[r2SCAN+U] Mg6NiFeO8 [Pmmm]: electron density of states mass = 2.5 m_e, effective density of conduction states at 300 K = 1e+20 per cm³, distance to the next conduction band of its spin = 0.32 eV, hole mass = 20 m_e, hole density of states mass = 16 m_e, effective density of valence states at 300 K = 1.6e+21 per cm³
[r2SCAN] SrFe4Ge6 [I-42m]: field gradient Vzz (Sr) = 5.99 ×10²¹ V/m², field gradient's asymmetry (Sr) = 0.21, quadrupole coupling size (Sr) = 44.2 MHz, highest NQR line (Sr) = 7.34 MHz, field gradient Vzz (Fe) = -4.69 ×10²¹ V/m², field gradient's asymmetry (Fe) = 0.55